SevenNet-0 (machine-learned potential) run on ordered Cd0.5Zn0.5O (P3m1, No. 156), neutral Cd vacancy, 36-atom supercell, referenced to the pure elements finished: E_f = 4.13 eV
SevenNet-0 (machine-learned potential) run on HfWN (P31m, No. 157), neutral native Hf interstitial, 27-atom supercell, referenced to the pure elements finished: E_f = 4.35 eV
PET-MAD-S 1.6 (machine-learned potential) run on Pt5Au3 (I4/mmm, No. 139), neutral Au vacancy (next to 4 Au and 8 Pt), Au-rich environment, 32 atoms per supercell finished: E_f = 0.60 eV
GGA-PBEsol run on KInTe2 (I4/mcm, No. 140), neutral In vacancy, 32-atom supercell, referenced to the pure elements finished: E_f = 3.45 eV
GGA-PBE run on Hf2CN (R-3m, No. 166), neutral Hf vacancy (next to 6 C), 32-atom supercell, referenced to the pure elements (remark: doubtful: it includes the strain energy of another functional's geometry) finished: E_f = 7.32 eV
r²SCAN run on α-BeBr2, neutral native Be interstitial, Be-rich environment, 30 atoms per supercell (remark: doubtful: it includes the strain energy of another functional's geometry) finished: E_f = 2.61 eV
PET-OMat-S+D3(BJ) (machine-learned potential) run on GaAl2As3 (P3m1, No. 156), neutral Al vacancy (site 1 of 2), +1% equibiaxial strain in (0001) ∥ cubic {111}, supercell size: 54 atoms, pure elemental reservoirs finished: E_f = 3.67 eV
GGA-PBEsol run on Sc2YAlO6 (Cm, No. 8), neutral Sc vacancy (site 1 of 2), 30-atom supercell, referenced to the pure elements finished: E_f = 12.50 eV
PET-OMat-S (machine-learned potential) run on defect chalcopyrite MnGa2S4, neutral Mn on the Ga site (site 1 of 2), 35-atom supercell, referenced to the pure elements finished: E_f = 0.87 eV
AM05 run on face-centered cubic Ru, neutral native Ru interstitial, 27-atom supercell, referenced to the pure elements (remark: doubtful: it includes the strain energy of another functional's geometry) finished: E_f = 7.87 eV
LDA run on HfTiNbN3 (Imm2, No. 44), neutral Hf vacancy, 30-atom supercell, referenced to the pure elements (remark: doubtful: it includes the strain energy of another functional's geometry) finished: E_f = 3.43 eV
PBEsol+D3(BJ) run on ordered In0.2Ga0.8P (Imm2, No. 44), neutral In on the Ga site (site 2 of 2), 30-atom supercell, referenced to the pure elements (remark: doubtful: it includes the strain energy of another functional's geometry) finished: E_f = 0.25 eV